vdW-DF2 predicts that Ru(acac)3 adsorbed on Ru(0001), with a full layer of H in fcc hollows (adsorbed as the whole molecule, 0.63 per square nanometre) (remark: not checked against measurements) has an adsorption energy E_ads (negative = exothermic) of -0.70 eV.

r2SCAN+rVV10 gives wurtzite GaN alloyed with Lu at 16.7% of the cation sites (film orientation (0001), +3% biaxial strain, Ga40Lu8N48 simulation cell, one quasi-random structure) a mean Ga charge state from Bader partitioning, positive for electron loss of 1.63 e, a mean Lu charge state from Bader partitioning, positive for electron loss of 1.98 e and a mean N charge state from Bader partitioning, positive for electron loss of -1.69 e.

r2SCAN+rVV10 predicts that the reaction AsH* → As* + H* (decomposition of an adsorbed fragment; the group's H moves to a surface Si atom that is three or more bonds from its site) bridging neighbouring atoms of two dimers in one row (Si and Si) on Si(001)-(2×1), bare except at the reaction site (A = 2.36 nm² per surface cell) (remark: the path was followed in a higher electronic state; the reference surface relaxed to a lower form) has a product-state bond length of the newly formed H–Si bond of 1.49 angstrom.

r2SCAN+rVV10 gives wurtzite Al0.75Sc0.25N doped with Si (6.25% of cation sites), charge-compensated by cation vacancies (2.08% of cation sites) (film orientation (0001), -1% biaxial strain, Al32Sc12Si3N48 simulation cell, one quasi-random structure) a mean Z* of Al normal to the c axis of 2.62 e, a mean Z*_zz of Al (z ∥ c) of 2.72 e, a mean Z* of Sc normal to the c axis of 3.01 e, a mean Z*_zz of Sc (z ∥ c) of 3.27 e, a mean Z* of Si normal to the c axis of 3.19 e and a mean Z*_zz of Si (z ∥ c) of 3.38 e.

r2SCAN+rVV10 gives wurtzite GaN alloyed with Gd at 8.33% of the cation sites (film orientation (0001), +2% biaxial strain, Ga44Gd4N48 simulation cell, one quasi-random structure) (remark: not checked against measurements) a kt² of 5.2 %.

harmonic transition-state theory on optB88-vdW//rev-vdW-DF2 gives the dissociation of adsorbed SiH3 into adsorbed SiH2 and H on the Co/Si-terminated CoSi(100) surface (remark: the same calculation in rev-vdW-DF2 missed its lab check on barriers) a log10 k_fwd (s⁻¹) at 200 °C of 11.1, a log10 k_fwd (s⁻¹) at 300 °C of 11.5, a log10 k_fwd (s⁻¹) at 400 °C of 11.8 and a 300 °C reverse rate constant per site at unit coverages, log10(k/s⁻¹) of 12.0.

r2SCAN gives an O atom (bonded to 1 In, 2 Ga and 1 Zn; to 2 Ga and 1 Zn without the defect; 3.90 Å from the defect) at interstitial H (charge -1; as a hydroxyl; nearest metals In at 2.6 Å, Zn at 2.6 Å, Ga at 3.0 Å, Ga at 3.0 Å and Ga at 3.1 Å) in low-density non-crystalline InGaZnO4 (mass density 5.24 g/cm³) (remark: such values missed their lab check; a learned potential made the glass; metals trap two of the electrons, and in HSE06 such forms are almost never as stable as charge +1) a ¹⁷O quadrupole coupling C_Q (eQV_zz/h) of 3.77 MHz and an EFG asymmetry parameter η of 0.58.

BEEF-vdW on rescaled rev-vdW-DF2 geometries predicts that W in place of one Al atom 5.5 Å below the Al-terminated γ-TiAl(110) surface (indices of the four-atom cell) (remark: the same calculation in rev-vdW-DF2 missed its lab check on pure metals) has a substitutional formation energy E_form (W supplied by solid tungsten, Al removed to solid aluminum) of 0.96 eV.